DFT results

Calculations on the reaction O-Hf(OEt)3* + H2O → O-Hf(OH)(OEt)2* + EtOH (co-reactant's ligand exchange; following O-H* + Hf(OEt)4 → O-Hf(OEt)3* + EtOH; the grafted Hf is bonded to one O and one OH of the surface) on hydroxylated α-cristobalite SiO2(101) with 4.9 single silanols per nm² (1.63 nm² supercell) with rev-vdW-DF2//r2SCAN+rVV10 (remark: not checked against measurements) yield an adsorption energy of the reactant before it reacts (negative values mean binding) of -0.79 eV, an energy change on going from the separated reactants to the separated products of 0.42 eV, an overall reaction energy at the best site found, separated reactants to separated products of 0.11 eV, a reaction energy excluding product desorption (separated reactants to adsorbed products) of -0.63 eV and an energy cost of desorbing the gaseous product from the surface of 1.05 eV.
With HSE06-D3(BJ)//r2SCAN+rVV10 with a ωB97M-V cluster correction, we obtain for the etch step (*O)2(*SiF)SiF + HF(g) → (*O)(*SiF)SiF2 + *OH (HF breaking the Si-O back bond; O inserted in two of its back bonds) on F-terminated Si(100)-(2×1) (one F per dimer atom) (cell area 1.18 nm²) (remark: not checked against measurements) a ΔE_ads prior to reaction (< 0 when bound) of -0.26 eV and an energy change on forming the product from the separated reactants of -0.46 eV.